Simulation summary

Bi3ZrNbO9 (P21); r²SCAN; electrons per atom (filled shells, Nb 4d) 2.5; band centre from the valence band top (filled shells, Nb 4d) -3.76 eV; electrons per atom (filled shells, O 2p) 4.9; band centre from the valence band top (filled shells, O 2p) -2.36 eV
Rh5Sc6Ge (Immm, #71); r²SCAN; permittivity at 633 nm (ε1) -4.2; permittivity at 633 nm (ε2) 8.1
NpYCa2O6 (R3, #146); r²SCAN shifted to the HSE06 gap; refractive index at 589 nm (across c) 1.96; refractive index at 589 nm (along c) 1.95
Pt2RhTa3 (P4/mmm, #123); r²SCAN; permittivity at 633 nm (ε1) -2.3; permittivity at 633 nm (ε2) 32
YBaLiTe3 (Cmcm, #63); r²SCAN with spin–orbit coupling; valence spin splitting 0.00 meV; valence spin splitting coefficient α 0.00 eV Å; conduction spin splitting 0.00 meV; conduction spin splitting coefficient α 0.00 eV Å
IrSrRbH6 (F-43m, #216); r²SCAN; volume 13.8 Å³/atom
Pd4Nb5Si4 (I4/m, #87); r²SCAN; shear modulus 89.0 GPa; Young's modulus 233 GPa; Poisson ratio 0.31; density 8.29 g/cm³; hydrostatic bulk modulus 199 GPa; universal anisotropy index 0.49
TiAgKBr6 (P-31c, #163); r²SCAN+rVV10; electrons per atom (filled shells, K 3p) 6.0; band centre from the valence band top (filled shells, K 3p) -12.65 eV; electrons per atom (filled shells, Ag 4d) 9.9; band centre from the valence band top (filled shells, Ag 4d) -1.95 eV; electrons per atom (filled shells, Ti 3d) 2.5; electrons per atom (filled shells, Br 4p) 5.4
Ni2BaP3 (Cmcm, #63); r²SCAN; electrons per atom (filled shells, Ba 5p) 6.0; band centre from the Fermi level (filled shells, Ba 5p) -13.37 eV; electrons per atom (filled shells, Ni 3d) 8.8; band centre from the Fermi level (filled shells, Ni 3d) -2.55 eV; electrons per atom (filled shells, P 3p) 3.9; band centre from the Fermi level (filled shells, P 3p) -3.75 eV
Nb2CuLaO7Br (P4/mmm, #123); r²SCAN shifted to the HSE06 gap; refractive index at long wavelengths 2.32; electronic permittivity 5.41; refractive index at 589 nm 2.67; birefringence at long wavelengths 0.113; birefringence at 589 nm 0.398; onset of direct absorption at 1 per μm 1.88 eV
Ir2FeW (Pmmm, #47); r²SCAN; interband ε2 (3 eV) 24; interband ε2 (5 eV) 11
Cs4PtP2 (R-3m); r²SCAN+rVV10; Curie Weiss temperature -116 K